DFT results

r²SCAN run on Ac1 Cs3 O8 Sb2 [P-3m1, No. 164] finished: VB1–VB2 splitting = 0.00 eV
r2SCAN+rVV10 run on Bi2 K3 Pm1 Se6 [C2/m, No. 12] finished: minimum promethium–selenium bond distance d_min = 2.95 Å, minimum bismuth–selenium bond distance d_min = 2.96 Å, minimum potassium–selenium bond distance d_min = 3.27 Å
r²SCAN run on F19 Ga3 Pb5 [I4cm, No. 108] finished: electron effective mass for density of states calculations = 2.1 m₀, 300 K effective density of conduction-band states NC = 7.6e+19 per cm³, spacing of the two lowest CBs = 0.03 eV, valence-band hole effective mass = 8.6 m₀, valence band DOS mass = 8.8 m₀, effective valence band density of states (300 K) = 6.6e+20 per cm³
r2SCAN+rVV10 run on Br8 Li1 Rb3 Tl4 [C2/m, No. 12] finished: theoretical Eg^SOC = 2.96 eV
r2SCAN+rVV10 run on Cu1 Hf1 In1 Se1 Te2 [Cmcm, No. 63] finished: VB1–VB2 splitting = 0.03 eV
HSE run on ordered BaTe₀.₅Se₀.₅ [Pmmn, No. 59] finished: theoretical band gap = 2.39 eV
r²SCAN run on Ni1 Sc2 Sn1 [P2₁/m, No. 11] finished: elastic constant C46 = 2.4 GPa
r2SCAN+U+rVV10 run on Br5 Ca1 Fe1 K1 [C2/c, No. 15] finished: mean Bader atomic volume of potassium = 23.2 Å³, mean Bader atomic volume of calcium = 13.7 Å³, mean Bader atomic volume of iron = 14.8 Å³, mean Bader atomic volume of bromine = 42.4 Å³
r²SCAN run on Mn2 Pd6 Pt1 [C2/m, No. 12] finished: elastic constant C46 = -0.8 GPa
r2SCAN + spin-orbit coupling run on K2 Np1 O12 Ta3 [R-3m, No. 166] finished: VB spin splitting = 0.00 meV, linear-in-k valence-band spin-splitting parameter = 0.00 eV Å, SOC-induced conduction-band spin splitting = 0.00 meV, conduction band spin splitting parameter αc = 0.00 eV Å
r2SCAN+rVV10 run on Bi1 Cs1 Sn1 Te3 [P2₁/m, No. 11] finished: electron band mass = 0.34 m₀
r²SCAN run on Cu1 Se2 Y1 [Pnma, No. 62] finished: mean Bader atomic volume of yttrium = 15.1 Å³, mean Bader atomic volume of copper = 14.7 Å³, mean Bader atomic volume of selenium = 32.1 Å³